Simulation summary

## monoclinic Al(OH)₂Cl·2H₂O (space group C2/c, no. 15)
r²SCAN+rVV10 results
crystallographic density D_x: 1.81 g/cm3
decomposition energy (negative if stable): 8 meV atom⁻¹
cohesive energy: 4.08 eV atom⁻¹

## rhombohedral LaFeH₇ (space group R3m, no. 160)
r2SCAN meta-GGA results
crystallographic density D_x: 4.83 g/cm3
cohesive energy: 3.11 eV atom⁻¹